First-principles data

- Sm-substituted polar orthorhombic Hf$_{0.5}$Zr$_{0.5}$O$_{2}$ with Sm on 6.25% of cation sites and 1.56% of the O sites vacant to compensate it, stress-free, one quasi-random Hf15Zr15Sm2O63 cell, uniform polarization reversal with the polar and spacer layers swapping roles: r²SCAN+rVV10 (remark: 4f levels left out) transition-state volume per cation 34.01 Å³, calculated band gap (at the transition state) 4.03 eV
- Zn-Hf co-doped wurtzite AlN with 16.7% Zn and 16.7% Hf on the cation sites, stress-free, one quasi-random Al32Zn8Hf8N48 cell, uniform polarization reversal through the layered hexagonal structure: r²SCAN+rVV10 transition-state volume per cation 21.55 Å³, saddle-point c/a ratio 1.287, calculated band gap (at the transition state) 1.14 eV
- zinc blende AlN doped with 50% Cr on the cation sites, stress-free, one quasi-random Al24Cr24N48 cell: r²SCAN+rVV10 (remark: an electronic state is unsure) volume per cation 21.50 Å³, total magnetization of the cell, spin only, initialized ferromagnetically 67.5 Bohr magnetons
- antipolar orthorhombic (Pbca) HfO$_{2}$ co-doped with 6.25 cat.% Sc and 6.25 cat.% Nb, stress-free, one quasi-random Hf28Sc2Nb2O64 cell: r²SCAN+rVV10 volume per cation 32.68 Å³